Simulation summary

zincblende GaSb (F-43m, no. 216), (110) surface plane, 4.4 Å film
functional: rev-vdW-DF2
remark: doubtful: it includes the strain energy of another functional's geometry
surface energy γ: 0.5 J/m²

TiMoPt2Ni2 (Cm), (010) surface, 4.1 Å film
functional: LDA
remark: doubtful: it includes the strain energy of another functional's geometry
surface energy γ: 3.0 J/m²

C54 TiGe2 (Fddd), (010) surface, 10.8 Å film
functional: PET-OMat-S (machine-learned potential)
surface energy γ: 1.3 J/m²

Si3C (R3m, no. 160), (11-20) surface plane, 6.8 Å film
functional: LDA
remark: doubtful: it includes the strain energy of another functional's geometry
surface energy γ: 1.3 J/m²

Ga3PAs2 (Imm2, no. 44), (100) surface plane, 5.9 Å film
functional: r2SCAN
surface energy γ: 0.8 J/m²

α-NiS (P63/mmc, no. 194), (11-20) surface plane, 3.4 Å film
functional: r2SCAN
remark: doubtful: it includes the strain energy of another functional's geometry
surface energy γ: 0.2 J/m²

VNbC2 (R-3m, no. 166), (10-10) surface plane, 3.6 Å film
functional: PBE
surface energy γ: 2.6 J/m²

BaTaS3 (P63/mmc, no. 194), (10-10) surface plane, 11.7 Å film
functional: r2SCAN
remark: doubtful: it includes the strain energy of another functional's geometry
surface energy γ: 0.3 J/m²

Au2Ge2Te5 (P-3m1, no. 164), (11-20) surface plane, 6.3 Å film
functional: PET-OMAD-S (machine-learned potential)
surface energy γ: 0.4 J/m²

AgNiCuAl (P4mm, no. 99), (110) surface plane, 6.2 Å film
functional: r2SCAN
remark: doubtful: it includes the strain energy of another functional's geometry
surface energy γ: 1.4 J/m²

CdHgAsI (R3m, no. 160), (11-20) surface plane, 9.2 Å film
functional: LDA
remark: doubtful: it includes the strain energy of another functional's geometry
surface energy γ: 0.2 J/m²

WMoN2 (P3m1, no. 156), (11-20) surface plane, 4.4 Å film
functional: PBE
remark: doubtful: it includes the strain energy of another functional's geometry
surface energy γ: 1.4 J/m²

Si2CGe (I-42d, no. 122), (110) surface plane, 3.5 Å film
functional: rev-vdW-DF2
remark: doubtful: it includes the strain energy of another functional's geometry
surface energy γ: 1.1 J/m²

BiSeI (Pnma, no. 62), (010) surface plane, 8.5 Å film
functional: PBEsol
surface energy γ: 0.3 J/m²

VW2CN2 (Amm2, no. 38), (010) surface plane, 8.5 Å film
functional: r2SCAN+rVV10
remark: doubtful: it includes the strain energy of another functional's geometry
surface energy γ: 3.3 J/m²

hexagonal ZnS, (10-10) surface plane, 6.7 Å film
functional: Stillinger-Weber (force field)
surface energy γ: 1.0 J/m²